First-principles data

Task: estimate the r2SCAN+rVV10 result for NbAu$_3$ intermetallic in P4/mmm.
Answer: calculated band gap 0.00 eV

Task: estimate the GLLB-SC result for SnSi3 in P-4m2.
Answer: calculated band gap 0.42 eV